compound, symmetry, system, method, calculated bandgap [eV]
Pd2Se3S, "P21, monoclinic", start: HSE06, GW (G0W0 from HSE06), 0.84
Li4YCl5, "P63/mmc, hexagonal", -, HSE06, 0.84
BaTa2WSe6, "P6322, hexagonal", -, HSE06, 1.37
PbMg2F6, "Fm-3m, cubic", -, HSE06, 6.76